First-principles data

Within PBEsol ΔSCF on r2SCAN+rVV10 geometries, a surface O atom (bonded to Si, and to In of the adsorbate; accepting an H bond from O; 0.3 Å below the adsorbate-free surface's top heavy atom) beside the adsorbed product of the step O-InMe2* + O3 → O-InMe(CH2-OOOH)* (earlier: InMe3 binds at O-H and loses Me as CH4) on α-cristobalite SiO₂(101) slab with single (Q3) silanols at a coverage of 4.9 nm⁻² (coverage 0.61 per nm²) (remark: its lab check passed, but had no case like this; the product may have lower forms) is found to have a core-level O 1s binding energy (from the vacuum level of the adsorbate-free surface, calibrated to one measured line) of 536.56 eV and a core-level O 1s binding-energy shift (relative to the substrate's own line) of -1.38 eV.